Calculated properties

Q: What does HSE give for RhCu in P4/nmm (remark: doubtful: it includes the strain energy of another functional's geometry)?
A: The formation energy is 0.02 eV atom⁻¹.

Task: estimate the r²SCAN result for orthorhombic CaPd2 intermetallic in Imma.
Answer: formation energy -0.54 eV atom⁻¹

Task: estimate the PET-MAD-S 1.6 (machine-learned potential) result for MgZn2Te3 in P3m1.
Answer: formation energy -0.74 eV atom⁻¹

Q: What does r2SCAN+SOC give for trigonal SrInAlGe2 (strontium indium aluminum germanide) in P3m1?
A: The formation energy is -0.42 eV atom⁻¹.

Q: What does HSE give for K2Pb2S3 in C2/m?
A: The formation energy is -0.83 eV atom⁻¹.

Q: What does DFT-LDA give for full-Heusler InCo2Fe?
A: The formation energy is 0.08 eV atom⁻¹.

Task: estimate the r2SCAN+rVV10 result for monoclinic Pt3GeSi2 in Cm.
Answer: formation energy -0.37 eV atom⁻¹

Task: estimate the r²SCAN result for Mg2PtSn in P4/mmm.
Answer: formation energy -0.51 eV atom⁻¹

Task: estimate the r²SCAN result for monoclinic Al2In intermetallic in C2/m.
Answer: formation energy 0.18 eV atom⁻¹

Q: What does AM05 give for hexagonal Ni3Si (nickel silicide) in P6_3/mmc?
A: The formation energy is -0.54 eV atom⁻¹.
Experiment gives Ni3Si (Pm-3m) a formation enthalpy of -149.1 kJ/mol (298 K).

Q: What does AM05 give for monoclinic SrHfV2O8 (strontium hafnium vanadium oxide) in C2/m (remark: doubtful: it includes the strain energy of another functional's geometry)?
A: The formation energy is -2.84 eV atom⁻¹.

Task: estimate the GGA-PBEsol result for AlB2-type Ga2Ba in P6/mmm.
Answer: formation energy -0.49 eV atom⁻¹

Task: estimate the DFT-LDA result for tetragonal Mg4LaGa3 intermetallic in P4/mmm.
Answer: formation energy -0.35 eV atom⁻¹

Task: estimate the MS1 result for tetragonal BiBa4TeSBr in I-4m2.
Answer: formation energy -1.82 eV atom⁻¹

Q: What does HSE give for monoclinic Pb9Te2Se in C2/m?
A: The formation energy is -0.06 eV atom⁻¹.

Q: What does HSE give for rhombohedral PbLa2SnO6 (lead lanthanum tin oxide) in R3?
A: The formation energy is -2.41 eV atom⁻¹.

Q: What does SevenNet-l3i5 (machine-learned potential) give for CuAl2Si in P63/mmc (remark: doubtful: it relaxed to a cell whose proportions differ from the given one's by over 8%)?
A: The formation energy is 0.09 eV atom⁻¹.

Q: What does r2SCAN+D3(BJ) give for AsSe5F in P1?
A: The formation energy is -0.37 eV atom⁻¹.

Q: What does SevenNet-0 (machine-learned potential) give for monoclinic Cd2Mg3ZnS6 (cadmium magnesium zinc sulfide) in Cm?
A: The formation energy is -1.05 eV atom⁻¹.

Task: estimate the PBEsol+D3(BJ) result for tetragonal LaInAl3 intermetallic in I4mm.
Answer: formation energy -0.30 eV atom⁻¹

Q: What does MACE-MPA-0 (machine-learned potential) give for monoclinic Mg4S2SeTe in Cm?
A: The formation energy is -1.22 eV atom⁻¹.

Task: estimate the SCAN result for CrVO4-type InPO4 (remark: doubtful: it includes the strain energy of another functional's geometry).
Answer: formation energy -2.31 eV atom⁻¹

Q: What does SevenNet-l3i5 (machine-learned potential) give for triclinic Ti5Ta intermetallic in P-1?
A: The formation energy is 0.03 eV atom⁻¹.

Q: What does optB88-vdW give for Cu6SnWSe4S4 in Imm2?
A: The formation energy is -0.43 eV atom⁻¹.

Task: estimate the HSE result for orthorhombic GaIn2Ni3Fe3Nb3 in Imm2 (remark: doubtful: the cell isn't fully relaxed).
Answer: formation energy -0.09 eV atom⁻¹

Task: estimate the vdW-DF2 result for SrCu3Si2 in P6/mmm.
Answer: formation energy -0.04 eV atom⁻¹

Q: What does HSE give for trigonal LaAuMgSb2 (lanthanum gold magnesium antimonide) in P3m1?
A: The formation energy is -0.84 eV atom⁻¹.

Task: estimate the revTPSS result for orthorhombic SnCaSb2O8 in Cmmm (remark: doubtful: it includes the strain energy of another functional's geometry).
Answer: formation energy -1.78 eV atom⁻¹

Q: What does r²SCAN give for cubic ZrPdAgSn intermetallic in F-43m?
A: The formation energy is -0.41 eV atom⁻¹.

Q: What does DFT-LDA give for MgAs2S6 in C2/m (remark: doubtful: it includes the strain energy of another functional's geometry)?
A: The formation energy is -0.27 eV atom⁻¹.

Task: estimate the rSCAN result for Cs2HfBr4I2 in I4/mmm.
Answer: formation energy -1.88 eV atom⁻¹

Q: What does PET-OMat-S (machine-learned potential) give for FeMn4Ge3 in P4/mmm?
A: The formation energy is 0.02 eV atom⁻¹.